DFT results

| compound | symmetry | theory | remark | mixing energy relative to Ga4SnSb2Te and Al4SnSb2Te in the I-42m structure [meV per atom] |
|---|---|---|---|---|
| AlGa3SnSb2Te | Cm, monoclinic | r2SCAN+rVV10 | doubtful: it includes the strain energy of another functional's geometry | 0.996 |